DFT results

With r2SCAN+rVV10, we obtain for rhombohedral zinc phosphorus trisulfide (R-3) a shear modulus of 20 GPa and a Young's modulus of 51 GPa.
Calculations on orthorhombic La2Pd3In4 (Pnma) with r²SCAN yield a shear modulus of 28 GPa and a Young's modulus of 77 GPa.
Calculations on tetragonal PdTi2O6 (P4_2/mnm) with r2SCAN+U yield a shear modulus of 99 GPa and a Young's modulus of 261 GPa.
With r²SCAN, we obtain for Th2Si3 (Imm2) a shear modulus of 46 GPa and a Young's modulus of 119 GPa.
Calculations on monoclinic Sc5HfN6 (C2/m) with r²SCAN yield a shear modulus of 178 GPa and a Young's modulus of 422 GPa.
With r2SCAN+rVV10, we obtain for monoclinic zinc arsenate (P2_1/c) a shear modulus of 28 GPa and a Young's modulus of 74 GPa.
With PBEsol, we obtain for orthorhombic Ta4SiC2 (Cmcm) a shear modulus of 124 GPa and a Young's modulus of 322 GPa.
Calculations on monoclinic LiGaI3 (P2_1/m) with r2SCAN+rVV10 yield a shear modulus of 9 GPa and a Young's modulus of 23 GPa.